thoreaulite (SnTa2O6), -3% biaxial strain in the (010) plane by DFT (PBEsol) => harmonic average of the effective mass of holes over crystal directions 0.925 m_e, elastic strain energy 14.51 meV/atom, avg. in-plane stress (+ = tension) -6.109 GPa
C6H5NO3 in P21/m by rVV10 => harmonic average of the effective mass of holes over crystal directions 2.684 m_e
kesterite ZnCu2SiS4 by AM05 => harmonic average of the effective mass of holes over crystal directions 0.950 m_e
SnMnLi2Se4 in I-4, +3% biaxial strain in the (110) plane, other dimensions held by DFT (PBEsol) => harmonic average of the effective mass of holes over crystal directions 1.238 m_e, maximum spin magnetic moment on a single atom 4.157 μ_B, elastic strain energy 9.773 meV/atom, avg. in-plane stress (+ = tension) 2.068 GPa
Y3GaO6 in Cmc21 by LMBJ (remark: doubtful) => harmonic average of the effective mass of holes over crystal directions 2.333 m_e
spinel Ga2CdO4 in Fd-3m, at 4 GPa by OFR2 => harmonic average of the effective mass of holes over crystal directions 1.475 m_e
Zn4CdS2Se3 in R3m, -2.4% biaxial strain in the (0001) plane by DFT (r2SCAN) => harmonic average of the effective mass of holes over crystal directions 0.341 m_e, elastic strain energy 11.05 meV/atom, avg. in-plane stress (+ = tension) -3.244 GPa
CaCu2SiSe3Te in Amm2, Cm order with 41% unlike pairs by DFT (r2SCAN) => harmonic average of the effective mass of holes over crystal directions 0.481 m_e
SbNS2Cl6 in Immm by r²SCAN+D3(BJ) => harmonic average of the effective mass of holes over crystal directions 1.319 m_e
Zn4HgS2Se3 in R3m by vdW-DF-cx => harmonic average of the effective mass of holes over crystal directions 0.268 m_e
C6Cl4Te6Ru2 in C2/m, at 2 GPa by TASK => harmonic average of the effective mass of holes over crystal directions 1.074 m_e
HgN3 in P21/c, at 2 GPa by r²SCAN+D3(BJ) => harmonic average of the effective mass of holes over crystal directions 0.654 m_e
powellite (MoCaO4), +2.25% shear strain between [110] and [001] by WC (remark: doubtful) => harmonic average of the effective mass of holes over crystal directions 2.078 m_e
K2SCl4Br2 in I4/mmm by SCAN => harmonic average of the effective mass of holes over crystal directions 1.476 m_e
C4H10Cl2N10Zn in C2/c by r²SCAN+rVV10 (remark: doubtful) => harmonic average of the effective mass of holes over crystal directions 7.715 m_e
Zn2HgTe3 in Imm2 by DFT (PBEsol) => harmonic average of the effective mass of holes over crystal directions 0.097 m_e, G_VRH 20.17 GPa, Young's modulus E in the Hill approximation 53.02 GPa, Poisson's ratio (Hill) 0.314, polycrystalline longitudinal elastic wave velocity vl 3.358 km s⁻¹
CsO3Cl in R3m by DFT (PBEsol) => harmonic average of the effective mass of holes over crystal directions 2.988 m_e
AgSrTeBr in P4/nmm, on the lattice of SrAgTeCl by DFT (PBEsol) => harmonic average of the effective mass of holes over crystal directions 0.427 m_e, G_VRH 15.94 GPa, Young's modulus E in the Hill approximation 43.19 GPa, C11 85.45 GPa, C12 43.80 GPa
Zn2Sb2O7 in C2/m by AK13 => harmonic average of the effective mass of holes over crystal directions 3.198 m_e
Pb3SrPo4 in Pm-3m by DFT (r2SCAN) (remark: doubtful) => harmonic average of the effective mass of holes over crystal directions 0.140 m_e
Al7As4Sb3 in R3, +2.4% uniaxial strain along [0001], other dimensions held by DFT (r2SCAN) => harmonic average of the effective mass of holes over crystal directions 0.242 m_e, elastic strain energy 5.921 meV/atom, σ (uniaxial, tension positive) 3.050 GPa
rhombohedral Al4C3 in R-3m, +3.38% shear strain between [0001] and [11-20] by DFT (PBEsol) => harmonic average of the effective mass of holes over crystal directions 0.715 m_e, elastic strain energy 4.305 meV/atom, shear stress 3.551 GPa
C26H26I2N2S3 in P-1 by PBEsol+D3(BJ) => harmonic average of the effective mass of holes over crystal directions 4.770 m_e
SiO2 in Cc, +1.5% shear strain between [010] and [001] by DFT (r2SCAN) (remark: doubtful) => harmonic average of the effective mass of holes over crystal directions 2.396 m_e
C14H8N2 in P21 by rVV10 (remark: doubtful: two programs disagree under rVV10) => harmonic average of the effective mass of holes over crystal directions 2.806 m_e
Pb3HgS3Se in R3m by TASK => harmonic average of the effective mass of holes over crystal directions 0.526 m_e
Xe in Im-3m, at 2 GPa by TASK (remark: doubtful) => harmonic average of the effective mass of holes over crystal directions 1.212 m_e
AuAlS2 in P42/m by TASK (remark: doubtful) => harmonic average of the effective mass of holes over crystal directions 1.526 m_e
ZrICl in P-1 by rVV10 => harmonic average of the effective mass of holes over crystal directions 1.006 m_e, G_VRH 15.68 GPa, Young's modulus E in the Hill approximation 40.05 GPa, frequency of the highest optical mode at Γ in the computed cell 292.2 cm-1, total-energy difference E − E(ordered C2/m) 12.99 meV/atom, Poisson's ratio (Hill) 0.277
CaSn2Te3 in P-3m1 by DFT (r2SCAN) => harmonic average of the effective mass of holes over crystal directions 0.129 m_e
Al5N3O3 in Pmm2 by DFT (PBEsol) (remark: doubtful) => harmonic average of the effective mass of holes over crystal directions 2.357 m_e
AlAsO4 in C2221, -2% biaxial strain in the (001) plane by DFT (PBEsol) => harmonic average of the effective mass of holes over crystal directions 2.643 m_e, elastic strain energy 2.079 meV/atom, avg. in-plane stress (+ = tension) -0.776 GPa